{"formula": "SnGe6C", "sg": "P3m1", "case": "+3% uniaxial strain along [0001], other dimensions held", "xc": "PBEsol", "density of electronic states g(E) within roughly 0.2 eV on either side of the Fermi level [states/eV per atom]": 0.077, "elastic strain energy [meV atom⁻¹]": 9.952, "σ_uniaxial (tensile > 0) [GPa]": 4.886}
{"formula": "CoNi4Cu5", "sg": "P-6m2", "case": "10 GPa", "xc": "PBEsol", "density of electronic states g(E) within roughly 0.2 eV on either side of the Fermi level [states/eV per atom]": 0.870, "degree of spin polarisation around E_F [%]": -23.95, "largest local magnetic moment (spin contribution) [μ_B]": 1.497}
{"formula": "nickel monoaluminide (NiAl)", "sg": "R-3m", "xc": "LDA", "density of electronic states g(E) within roughly 0.2 eV on either side of the Fermi level [states/eV per atom]": 0.366, "Fermi velocity averaged over the Fermi surface [10⁵ m/s]": 6.669}
{"formula": "Fe3Ni", "sg": "Pm-3m", "case": "with the lattice vectors of Fe3Pd", "xc": "PBE", "density of electronic states g(E) within roughly 0.2 eV on either side of the Fermi level [states/eV per atom]": 1.284, "Fermi velocity averaged over the Fermi surface [10⁵ m/s]": 2.675, "degree of spin polarisation around E_F [%]": -74.61, "largest local magnetic moment (spin contribution) [μ_B]": 2.720}
{"formula": "Na2ZnTaO4", "sg": "P-6m2", "xc": "PW91", "density of electronic states g(E) within roughly 0.2 eV on either side of the Fermi level [states/eV per atom]": 0.131}
{"formula": "CaGa2", "sg": "P63/mmc", "case": "2 GPa", "xc": "PBEsol", "density of electronic states g(E) within roughly 0.2 eV on either side of the Fermi level [states/eV per atom]": 0.120}
{"formula": "TiPt2CoSi4", "sg": "Pm", "xc": "PBE", "density of electronic states g(E) within roughly 0.2 eV on either side of the Fermi level [states/eV per atom]": 0.386}
{"formula": "NbSiC2", "sg": "P3m1", "xc": "SCAN", "density of electronic states g(E) within roughly 0.2 eV on either side of the Fermi level [states/eV per atom]": 0.570, "Fermi velocity averaged over the Fermi surface [10⁵ m/s]": 3.025}